Within Boltzmann equation in PET-MAD, on a structure that the potential relaxed and DFT didn't, Zn2GaTaN4 (I-42m) (temperature: 300) is found to have a mean LTC at room temperature (phonon Boltzmann equation, machine-learned force field) of 57.09 W/mK, a largest principal value of the lattice thermal conductivity tensor at room temperature (machine learning interatomic potential, phonon BTE) of 60.22 W/mK, a lowest principal lattice thermal conductivity (LTC) at room temperature from a phonon BTE calculation with a machine learning potential (MLP) of 50.85 W/mK, a ratio of maximum to minimum directional lattice thermal conductivity at room temperature from the Boltzmann transport equation with a machine learning interatomic potential of 1.18, a direction-averaged LTC in the isotopically pure limit at room temperature (MLP-based phonon BTE) of 62.09 W/mK and a mode-averaged relative phonon linewidth ⟨Γ/ω⟩ (MLFF + BTE, 300 K) of 0.42 %.